DFT results

Cu₂GaAlOSe₃ (P1) by GGA-PBEsol => wavenumber of the lowest-lying optical phonon at the Brillouin zone centre (negative if imaginary) 47.24 1/cm
BaMgO₂ (barium magnesium oxide) (P4/nmm) by HSE => lattice parameter a 3.927 Å, c-axis length 7.789 Å, calculated density 5.353 g/cm3, avg. NN distance r_NN 2.186 Å
Ba-Cu-Sn compound BaCuSn₃ (I4mm), -1% biaxial strain in the (100) plane by MACE-MPA-0 (machine-learned potential) => wavenumber of the lowest-lying optical phonon at the Brillouin zone centre (negative if imaginary) 58.11 1/cm
Al2InP3 (P6322), -1.2% biaxial strain in the (10-10) plane by TM => DOS within ~0.4 eV of E_F 0.280 states/eV per atom, E_strained − E_unstrained 2.254 meV/atom, half-trace of the in-plane stress tensor (compression negative) -1.909 GPa
SrSnSeTe (Pmm2) by r²SCAN => volume per atom 33.7 Å^3/atom
In₂MnZnF₆ (indium manganese zinc fluoride) (Fm-3m) by PBEsol+DMFT => calculated energy gap 3.52 eV
RbKBr₂F₂ (Cmcm) by GGA-PBEsol => volume per atom 24.9 Å^3/atom
CdZn₂STe₂ (I-4m2), -1.5% uniaxial strain along [001] by Stillinger-Weber (force field) => volume per atom 26.9 Å^3/atom